[r2SCAN] amorphous In-Ga-Zn-O (In:Ga:Zn = 1:1:2), H atom (neighbours In at 1.72 Å (which has 4 O); nearest O at 2.57 and 2.69 Å; H at 2.10 Å) at an O vacancy holding two H (charge +2; as one H on metal and a hydroxyl; the missing O was bonded to 2 In and 2 Zn; nearest metals In at 2.0 Å, Zn at 2.5 Å, In at 2.8 Å, Zn at 3.1 Å and Zn at 3.5 Å) (remark: such values missed their lab check, which had only other elements; a learned potential made the glass): quadrupole coupling C_Q of ²H = 0.066 MHz, field-gradient asymmetry η = 0.02